First-principles data

AuAgBr5 (C2/m), -0.8% biaxial strain parallel to (100); HSE06+D3(BJ); calculated band gap 0.00 eV